Task: estimate the GGA-PBEsol result for monoclinic Ta5Mo2 in C2/m, #12.
Answer: Debye temperature (elastic) 296.1 K

Task: estimate the GGA-PBEsol result for tetragonal WCo2Ni in P4/mmm, #123 (under uniaxial strain of -1.2% in the [001] direction).
Answer: volume per atom 11 Å3/atom

Task: estimate the r²SCAN result for Ga2Al2PAs3 in P3m1 (+2% uniaxial strain along [0001]).
Answer: hole effective mass (harmonic mean over directions) 0.223 m0, elastic strain energy 4.277 meV atom⁻¹ and axial stress under uniaxial loading (tensile positive) 3.066 GPa

Q: What does HISS+SOC give for PtIn2GeO6 in R3 (+2.4% uniaxial strain along [0001])?
A: The calculated band gap is 1.2 eV.